First-principles data

formula	space group	case	functional	remark	result
wurtzite ZnO	P63mc	Pd on Zn's site	DD-RSH-CAM	-	nearest-neighbor Pd-O distance (charge state +1) 2.03 Å; off-center distance of the Pd dopant, charge state +1 0.02 Å; nearest-neighbor Pd-O distance (charge state 0) 2.11 Å; off-center distance of the Pd dopant, charge state 0 0.15 Å; nearest-neighbor Pd-O distance (charge state -1) 2.10 Å; off-center distance of the Pd dopant, charge state -1 0.57 Å
t-hafnium oxide	-	Pd-on-Hf substitution (Pd_{Hf})	r2SCAN	this charge state isn't settled	nearest-neighbor Pd-O distance (charge state -2) 1.97 Å; off-center distance of the Pd dopant, charge state -2 0.99 Å; nearest-neighbor Pd-O distance (charge state -3) 2.08 Å; off-center distance of the Pd dopant, charge state -3 0.96 Å; nearest-neighbor Pd-O distance (charge state -4) 2.11 Å; off-center distance of the Pd dopant, charge state -4 0.97 Å
magnesium oxide (MgO)	-	Pd interstitial defect (Pdᵢ)	HSE06	-	nearest-neighbor Pd-O distance (charge state +3) 1.89 Å; nearest-neighbor Pd-O distance (charge state +2) 1.90 Å; nearest-neighbor Pd-O distance (charge state +1) 1.94 Å; nearest-neighbor Pd-O distance (charge state 0) 1.96 Å